Computed values

compound, space group, theory, hyperbolic bandwidth [eV], mean imaginary dielectric constant ε₂ due to interband transitions at wavelengths of 800 to 2500 nm
Ba2Ir2In3Sn, Cm, r2SCAN, 0.00, 33